| Crystal | Symmetry | Case | Functional | Remark | Result |
|---|---|---|---|---|---|
| ordered GdAl0.5Ga0.5O3 | Cm | - | MACE-MPA-0 (machine-learned potential) | without LO-TO splitting | highest optical phonon frequency at Γ 704 cm-1 |
| MnPd | P4/mmm | - | MACE-MPA-0 (machine-learned potential) | not the ground state; doubtful: it relaxed to a cell whose proportions differ from the given one's by over 8% | E_f -0.24 eV per atom |
| ordered Mg0.5Zn0.5O | R3m | -1.2% biaxial strain in the (0001) plane | PBEsol | - | strain energy E_s 2.927 meV per atom; ⟨σ_∥⟩ (tension positive) -3.132 GPa |
| ordered AlAs0.25Sb0.75 | Amm2 | - | PBE | - | directional harmonic mean hole mass ⟨1/m_h*⟩⁻¹ 0.195 m₀ |
| AgCZr2 | P63/mmc | on the lattice of Zr2InC | LDA | - | near-Fermi-level density of states (DOS, window half-width ≈ 0.2 eV) 0.841 states/eV per atom |
| Ge2SbAlS5 | P3m1 | at 1 GPa | LDA | - | theoretical energy gap 0.19 eV |
| W2Mo2Ge3Si5 | Pm | - | PBEsol | - | near-Fermi-level density of states (DOS, window half-width ≈ 0.4 eV) 0.166 states/eV per atom |
| CGePb6 | Pm | - | LDA | - | near-Fermi-level density of states (DOS, window half-width ≈ 0.2 eV) 0.417 states/eV per atom |